Simulation summary

Formula; Symmetry; Functional; Remark; ΔE_mix vs. P4/mmm Ti3WAl2 and P4/mmm Nb3WAl2 [meV per atom]
Ti3Nb3W2Al4; I4/mmm, #139; WC; doubtful: it includes the strain energy of another functional's geometry; -3.732